Computed values

Calculations on BaZrO$_{3}$ perovskite (1 Y replacing Zr, 1 H interstitial, 8-f.u. cell) (lowest-energy config. found, stress = 0, SG P1, pseudocubic a ≤ b ≤ c) with PBEsol on r²SCAN+rVV10 geometries (remark: not checked against measurements) yield a mean Born effective charge of H along a of 0.69 e, a mean Born effective charge of H along b of 0.75 e and a mean Born effective charge of H along c of 0.33 e.